DFT results

Within r2SCAN, Ti3MoZn2 [Cmmm] is found to have an electronic density of states at the Fermi level N(E<sub>F</sub>) of 0.96 per eV per atom.
MgCaSi<sub>2</sub> [Pnma] was studied in r2SCAN, where its electronic density of states at the Fermi level N(E<sub>F</sub>) equals 0.12 per eV per atom.
Cr<sub>3</sub>V<sub>3</sub>B<sub>8</sub> [Pmm2] was studied in r2SCAN, where its electronic density of states at the Fermi level N(E<sub>F</sub>) equals 0.37 per eV per atom.
Within r2SCAN, CoPtSi4 [R-3m] is found to have an electronic density of states at the Fermi level N(E<sub>F</sub>) of 0.17 per eV per atom.
VSc<sub>6</sub>O<sub>12</sub> [R-3] was studied in r2SCAN, where its electronic density of states at the Fermi level N(E<sub>F</sub>) equals 0.43 per eV per atom.
In<sub>2</sub>PdRu [P4/mmm] was studied in r2SCAN, where its electronic density of states at the Fermi level N(E<sub>F</sub>) equals 0.24 per eV per atom.
BaO<sub>6</sub> [Pbca] was studied in r2SCAN, where its electronic density of states at the Fermi level N(E<sub>F</sub>) equals 0.099 per eV per atom.
Within r2SCAN, PaRb<sub>6</sub>O<sub>6</sub> [R-3] is found to have an electronic density of states at the Fermi level N(E<sub>F</sub>) of 0.76 per eV per atom.